Computed values

SrGeIrO5 (space group C2/c); DFT-r2SCAN; electrons per atom (filled shells, Ge 4s) 0.5; band centre from the Fermi level (filled shells, Ge 4s) -8.99 eV; electrons per atom (filled shells, Ge 4p) 1.0; band centre from the Fermi level (filled shells, Ge 4p) -5.93 eV; electrons per atom (filled shells, Ir 5d) 6.7; band centre from the Fermi level (filled shells, Ir 5d) -3.39 eV
Bi2MnRuO8 (space group Cmmm); r²SCAN+U; electrons per atom (filled shells, Ru 4d) 5.8; band centre from the Fermi level (filled shells, Ru 4d) -3.85 eV; electrons per atom (filled shells, O 2p) 4.9; band centre from the Fermi level (filled shells, O 2p) -4.01 eV
MnFeGa (space group Pnma); DFT-r2SCAN; electrons per atom (filled shells, Ga 4p) 2.7; band centre from the Fermi level (filled shells, Ga 4p) -3.61 eV
Pd5BiAs (space group P4/mmm); DFT-r2SCAN; electrons per atom (filled shells, As 4s) 1.6; band centre from the Fermi level (filled shells, As 4s) -12.43 eV; electrons per atom (filled shells, As 4p) 3.4; band centre from the Fermi level (filled shells, As 4p) -5.16 eV